First-principles data

Q: What does RPBE give for P migration by the interstitial mechanism in Ni in Fm-3m (ferromagnetic, at the highest saddle for diffusion in three dimensions, P next to 6 Ni) (remark: rough, from a coarse k-mesh)?
A: The relaxation volume is 19.6 Å³.

Task: estimate the HSE06 result for gallium at a substitutional site neighboring sulfur at a substitutional site in silicon (lowest-energy structure taken separately for each charge).
Answer: relaxation volume (charge 0) 1.9 Å³, slope of the formation energy with tensile biaxial strain in the (001) plane (charge 0) -15 meV/%, slope of the formation energy with tensile strain under uniaxial stress along [110] (charge 0, minimum over orientations) -19 meV/% and slope of the formation energy with tensile strain under uniaxial stress along [110] (charge 0, maximum over orientations) 5 meV/%

Task: estimate the HSE06 result for tin on the hafnium site neighboring tin on the hafnium site in m-hafnia (lowest-energy structure taken separately for each charge) (remark: not checked against measurements).
Answer: relaxation volume (charge +1, Fermi level at the valence band top) 1.5 Å³ and relaxation volume (charge +1, Fermi level at the conduction band bottom) 1.5 Å³

Task: estimate the r²SCAN result for fluorine on the oxygen site neighboring nitrogen on the oxygen site in rhombohedral perovskite LAO (lowest-energy structure taken separately for each charge) (remark: rough, as the host's stress is far from linear; not checked against measurements).
Answer: relaxation volume (charge +1, Fermi level at the valence band top) 3.4 Å³ and relaxation volume (charge +1, Fermi level at the conduction band bottom) 2.4 Å³

Task: estimate the HSE06 result for chlorine on the oxygen site neighboring sodium on the copper site in cubic copper(I) oxide in Pn-3m (lowest-energy structure taken separately for each charge) (remark: not checked against measurements).
Answer: relaxation volume (charge +1, Fermi level at the valence band top) 27.5 Å³, relaxation volume (charge +1, Fermi level at the conduction band bottom) 31.3 Å³, slope of the formation energy with tensile biaxial strain in the (001) plane (charge +1, Fermi level at the valence band top, minimum over orientations) -60 meV/%, slope of the formation energy with tensile biaxial strain in the (001) plane (charge +1, Fermi level at the valence band top, maximum over orientations) -58 meV/%, slope of the formation energy with tensile strain under uniaxial stress along [110] (charge +1, Fermi level at the valence band top, minimum over orientations) -30 meV/% and slope of the formation energy with tensile strain under uniaxial stress along [110] (charge +1, Fermi level at the valence band top, maximum over orientations) -11 meV/%

Q: What does HSE06 give for a gallium-vacancy complex in germanium (lowest-energy structure taken separately for each charge)?
A: The relaxation volume (charge 0) is -11.3 Å³, the slope of the formation energy with tensile biaxial strain in the (001) plane (charge 0, minimum over orientations) is 45 meV/%, the slope of the formation energy with tensile biaxial strain in the (001) plane (charge 0, maximum over orientations) is 109 meV/%, the slope of the formation energy with tensile strain under uniaxial stress along [110] (charge 0, minimum over orientations) is 10 meV/% and the slope of the formation energy with tensile strain under uniaxial stress along [110] (charge 0, maximum over orientations) is 90 meV/%.

Task: estimate the HSE06 result for a zinc vacancy defect in zinc telluride (lowest-energy structure taken separately for each charge) (remark: not checked against measurements).
Answer: relaxation volume (charge -2, Fermi level at the valence band top) -16.9 Å³, relaxation volume (charge -2, Fermi level at the conduction band bottom) -51.9 Å³, slope of the formation energy with tensile biaxial strain in the (001) plane (charge -2, Fermi level at the valence band top) 46 meV/% and slope of the formation energy with tensile strain under uniaxial stress along [110] (charge -2, Fermi level at the valence band top) 23 meV/%

Q: What does HSE06 give for chlorine in an interstitial position in theta-aluminum oxide (most stable configuration on the diffusion path) (remark: a rival form or path lies close; not checked against measurements)?
A: The relaxation volume (charge +1, Fermi level at the valence band top) is 17.1 Å³ and the relaxation volume (charge +1, Fermi level at the conduction band bottom) is 24.4 Å³.